BaCd2SbBi (No. 156)
functional: SevenNet-l3i5 (machine-learned potential)
energy of formation: -0.50 eV per atom

FeLiP (No. 129), neutral iron on the lithium site, 24 atoms per supercell
functional: PBEsol
density of states within about 0.4 eV of the Fermi level: 0.638 states/eV per atom
spin polarisation near the Fermi level: -29.92 %
net spin moment of the cell: 4.293 μB
largest spin moment on one atom: 2.752 μB

InAlSb2 (R3m), (11-20) surface, 9.0 Å film
functional: PBEsol
surface energy: 0.50 J/m²

MgGeN2 (No. 160), (11-20) surface plane, slab thickness = 6.4 Å
functional: r2SCAN
surface energy: 1.33 J/m²

NbP (No. 187)
functional: PBE
mean Fermi velocity: 3.083 10⁵ m/s

Pt3Pd (No. 221)
functional: PET-OMAD-S (machine-learned potential)
transverse speed of sound in a polycrystal: 1.685 km/s
elastic Debye temperature: 231.1 K

ordered Mg0.5Cd0.5S (No. 156), (11-20) surface plane, slab thickness = 6.1 Å
functional: PBEsol
electron affinity: 3.64 eV

Ru2BiTiO6 (No. 146)
functional: r²SCAN+rVV10
remark: doubtful: it includes the strain energy of another functional's geometry
energy of mixing from BiRuO3 and TiRuO3 in the R3c structure: 93.26 meV/atom

AgCs5Se3 (No. 157), neutral vacancy on the cesium sublattice (3-fold site), 27 atoms per supercell
functional: PBE
net spin moment of the cell: 0.998 μB
largest spin moment on one atom: 0.058 μB

V2CoSe4 (No. 12), (0 1 0) surface plane, slab thickness = 5.0 Å
functional: PBEsol
mean distance to the nearest neighbour: 2.324 Å
distance between the film's outermost nuclei: 3.969 Å
shortest distance between two atoms: 2.217 Å

Cr3Te (No. 225), (1 1 0) surface plane, slab thickness = 6.3 Å
functional: LDA
remark: doubtful
work function: 4.72 eV

AgCuBr2 (No. 160), (11-20) surface plane, slab thickness = 6.1 Å
functional: PBE+D3(BJ)
ionization potential: 5.46 eV

Al2O3 (No. 160), (11-20) surface plane, slab thickness = 7.6 Å
functional: HSE06@PBE
electron affinity: 3.18 eV
expt.: Al2O3 (phase not stated): electron affinity = 1.35 eV

TiLi2O3 (No. 71)
functional: PBEsol
lattice constant a: 2.907 Å
lattice constant b: 3.944 Å
lattice constant c: 8.888 Å
density: 3.577 g/cm³
mean distance to the nearest neighbour: 1.971 Å
shortest distance between two atoms: 1.964 Å
expt.: TiLi2O3 (β, C2/c): density = 3.412 g/cm³ (ceramic, biphasic sample, nominal 50 mol% TiLi2O3 in Li4SiO4, XRD Rietveld refinement)

Ag3Li (No. 194)
functional: PET-MAD-S 1.6 (machine-learned potential)
energy of formation: -0.11 eV per atom

Cd3S2Se (No. 5)
functional: HSE06@PBE
computed widest gap near the Fermi level: 1.033 eV
computed gap between filled and empty levels: 1.033 eV

Al2Rb2As2O7 (No. 44), nitrogen dopant on an oxygen site (3-fold site), with 7.14% nitrogen
functional: r2SCAN
lattice constant a: 5.451 Å
lattice constant b: 9.656 Å
lattice constant c: 8.963 Å
mean distance from the doped site to its 2 nearest neighbours: 1.839 Å
change in volume per atom: 1.211 %

ZnMg3Ge4O12 (No. 5)
functional: rigid-ion Morse (force field)
shear modulus (Hill average): 42.74 GPa
Young's modulus (Hill average): 104.1 GPa
highest zone-centre vibration of the computed cell: 919.2 cm⁻¹
Poisson's ratio (Hill average): 0.217
longitudinal speed of sound in a polycrystal: 5.126 km/s
transverse speed of sound in a polycrystal: 3.080 km/s

andalusite (Al2SiO5), germanium dopant on an aluminum site (6-fold site), 1-in-8 replacement
functional: SCAN
remark: doubtful: the moment doesn't fit the electron count, so bands are partly filled on this k-mesh
net spin moment of the cell: 0.500 μB
largest spin moment on one atom: 0.210 μB

MoW3S8 (Imm2), neutral S vacancy (site 4 of 4), 24-atom cell, from the pure elements
functional: PET-OMat-S+D3(BJ) (machine-learned potential)
defect formation energy: 3.52 eV

NiSi, thin film exposing the (100) face, thickness: approx. 8 Å
functional: PBE
work function: 4.80 eV

Zn2HgSeTe2 (No. 8), neutral vacancy on the tellurium sublattice (next to 1 Hg and 3 Zn), +4.5% biaxial strain in the (10-10) plane of the ordered structure, 24-atom supercell
functional: HSE06
computed widest gap near the Fermi level: 1.312 eV
computed gap between filled and empty levels: 1.312 eV

γ-Ge3N4, scandium dopant on a germanium site (6-fold site), 1-in-12 replacement
functional: PET-OMat-S (machine-learned potential)
substitution energy: -1.58 eV

MgBC (No. 187), (11-20) surface plane, slab thickness = 7.1 Å
functional: PBE
density of states within about 0.2 eV of the Fermi level: 0.201 states/eV per atom